| Compound | Functional | Remark | σ[ε(+1/-1)] across samples (lowest-energy site for each q, only the hydride for q = -1) [eV] |
|---|---|---|---|
| interstitial H in amorphous In-Ga-Sn-Zn oxide (In:Ga:Sn:Zn = 2:1:1:2) | DD-PBE0 | a learned potential made the glass; not checked against measurements | 0.19 |